Calculated properties

[r2SCAN] BaCa2Cu2Ga2 [R-3m]: volume = 26.8 Å3/atom